At the r²SCAN+rVV10 level, Tl2S (space group P-3m1, #164) shows a calculated density of 8.13 g/cm^3, a decomposition energy ΔEd (compound minus competing phases) of 18 meV per atom, a crystal binding energy relative to isolated atoms of 2.99 eV atom⁻¹ and a density of states at the Fermi energy of 0.06 per eV per atom. Experiment gives Tl2S (R-3) a cohesive energy of 2.52 eV per atom (heats of formation). Experiment gives Tl2S (carlinite, R-3) a density of 8.39 g/cm³ (single crystal). According to r2SCAN, K2Cd(N3)4 (space group I-4, #82) has a calculated density of 2.24 g/cm^3, a decomposition energy ΔEd (compound minus competing phases) of 249 meV per atom and a crystal binding energy relative to isolated atoms of 3.88 eV atom⁻¹. At the rev-vdW-DF2 level, alpha-GeTe (space group R3m) shows a calculated density of 6.03 g/cm^3 and a decomposition energy ΔEd (compound minus competing phases) of -60 meV per atom. When it is measured, the density is 6.14 g/cm³. According to r2SCAN, TlLaBr6 (space group R3, #146) has a calculated density of 4.51 g/cm^3, a decomposition energy ΔEd (compound minus competing phases) of 57 meV per atom and a crystal binding energy relative to isolated atoms of 3.14 eV atom⁻¹.